DFT results

MS2 run on indium germanate (Fd-3m, No. 227), +2.4% uniaxial strain along [111] finished: calculated energy band gap = 1.3 eV [experiment: unstrained In2Ge2O7 (C2/m): band gap = 4.43 eV]